First-principles data

According to DFT-PBEsol, a (110)-oriented surface of MgPtNiAl (space group F-43m) (4.3 Å thick film) has a surface energy per unit area of 1.35 J m-2. At the HSE12 level, a (110)-oriented surface of MoPAs (space group C2/m) (8.9 Å thick film) shows a work function of 4.86 eV. According to DFT-r2SCAN, the (100) surface of Cu2InAlTe4 (space group I-42m) (15.2 Å film) has a surface energy per unit area of 0.56 J m-2. According to vdW-DF3-opt2, NiAg5Cu6Sn4 (space group Pm) has a N(E) within ~0.4 eV of E_F of 0.310 states/eV per atom. At the revTPSS level, CsFeS2O8 (space group P-3) (remark: not the ground state; doubtful: it includes the strain energy of another functional's geometry) shows a heat of formation of -1.46 eV per atom. At the MACE-MPA-0 (machine-learned potential) level, a neutral niobium self-interstitial in Ba2BiNbO6 (space group R3) (30 atoms per supercell, pure elements as reference) shows a formation energy of 0.56 eV. At the AM05 level, lead-site germanium in pyrite-type lead(IV) oxide (1/16 substitution) (remark: doubtful: it includes the strain energy of another functional's geometry) shows a substitution energy of -1.60 eV. At the DFT (LDA) level, nickel-site rhenium in ZrNi2Si2 (space group I4/mmm) (1/10 substitution) (remark: doubtful: it includes the strain energy of another functional's geometry) shows a substitution energy of 1.54 eV. At the LDA (VWN) level, a sheet of Y2CBr2 (space group R-3m) (1 layer) shows an electron effective mass of 0.32 mₑ. At the DFT-HSE06 level, Ca substituting for Sr (6-fold site) in Sr3V2O8 (space group R-3m) (1 in 12) (remark: doubtful: it includes the strain energy of another functional's geometry) shows a substitution energy of 0.35 eV. According to DFT-HSE06, lead-site sodium (site 2 of 7) in Pb7SnSe3Te5 (space group P1) (1/14 substitution) has a calculated largest E_g near the Fermi energy of 0.612 eV and a calculated ε(lowest unoccupied) − ε(highest occupied) of 0.000 eV. At the SCAN+rVV10 level, boron-site germanium (site 1 of 6) in B8N3P4As (space group Pmm2) (1/32 substitution) shows a total spin moment per cell of 1 Bohr magnetons and a highest spin magnetic moment among all atomic sites of 0.259 Bohr magnetons. According to DFT-HSE06, sulfur-site oxygen in Ni5GeS2 (space group I4/mmm) (1/8 substitution) has a spin polarisation of the electronic states near the Fermi level of 30.59 % and a highest spin magnetic moment among all atomic sites of 0.861 Bohr magnetons. At the optPBE-vdW level, Ti2Mn2NiRuAl2 (space group P-4m2) shows a net magnetization of 0.31 μB/atom. According to DFT (LDA), a neutral As-on-Ga antisite (site 4 of 4) in Ga8PAs7 (space group Cmm2) (32-atom cell, from the pure elements) (remark: doubtful: it includes the strain energy of another functional's geometry) has a formation energy of 2.13 eV. At the HISS level, a neutral Au vacancy in Ba2Au (space group I4/mcm) (24-atom cell) shows a N(E) within ~0.4 eV of E_F of 0.841 states/eV per atom. According to PET-OMat-S+D3(BJ) (machine-learned potential), Al16P10SiAs5 (space group P1) (middle dopant–dopant configuration) has a pair interaction energy (negative = attractive) of 0.259 eV. According to DFT-PBEsol, the (100) surface of TiTa2Nb2 (space group C2/m) (6.7 Å film) has a work function of 3.96 eV. At the mBEEF level, a (100)-oriented surface of CsCuSe (space group Cmcm) (8.2 Å thick film) shows a conduction band minimum below the vacuum level of 2.44 eV. At the DFT-PBEsol level, a slab model of the (010) surface of Pt5Ni (thickness ≈ 12 Å, Cu substituted for the outermost Pt) shows a spin polarisation of the electronic states near the Fermi level of -18.99 % and a highest spin magnetic moment among all atomic sites of 0.540 Bohr magnetons. At the DFT-PBEsol level, the (010) surface of CaO2 (space group Pna21) (7.2 Å film) shows a surface energy per unit area of 1.22 J m-2. At the DFT-r2SCAN level, C substituting for O (next to 1 Nb) in KNbO3 (space group P4mm) (1 in 18) shows a total spin moment per cell of 2 Bohr magnetons and a highest spin magnetic moment among all atomic sites of 1.152 Bohr magnetons. According to DFT-PBEsol, Y2PtGa2 (space group C2/m) has a heat of formation of -0.94 eV per atom. According to PET-OMat-S (machine-learned potential), a neutral zinc vacancy defect in La3Zn2Sn2 (space group Immm) (35 atoms per supercell, pure elements as reference) has a formation energy of 1.08 eV. At the DFT-r2SCAN level, a (110)-oriented surface of Co2PtNiAl2 (space group P4mm) (3.9 Å thick film) shows a N(E) within ~0.2 eV of E_F of 0.521 states/eV per atom, a spin polarisation of the electronic states near the Fermi level of -8.30 % and a highest spin magnetic moment among all atomic sites of 1.819 Bohr magnetons. At the DFT-r2SCAN level, a neutral indium vacancy defect in MnAu5In (space group P4/mmm) (periodic cell with 28 atoms) (remark: doubtful) shows a spin polarisation of the electronic states near the Fermi level of -10.10 %. At the N12 level, a (001)-oriented surface of Y6Rh5Ga (space group Immm) (14.5 Å thick film) (remark: doubtful) shows a N(E) within ~0.2 eV of E_F of 0.719 states/eV per atom. At the r²SCAN+D3(BJ) level, a (10-11)-oriented surface of alpha-quartz germanium oxide (space group P3_121) (13.8 Å thick film) shows a conduction band minimum below the vacuum level of 6.75 eV. At the DFT-PBEsol level, a (001)-oriented surface of Gd2SCl4 (space group C2/c) (6.8 Å thick film) shows a surface energy per unit area of 0.59 J m-2. According to HSE12s, the (110) surface of HfZr2Ag (space group P4/mmm) (4.4 Å film) has a N(E) within ~0.2 eV of E_F of 0.951 states/eV per atom. According to r²SCAN+D3(BJ), La3Rh2C2N3 (space group I4/mmm) has a N(E) within ~0.4 eV of E_F of 0.263 states/eV per atom. At the DFT-HSE06 level, TlCu3Se2 (space group C2/m) shows a calculated smallest valence-to-conduction band gap at the same k-point of 1.119 eV.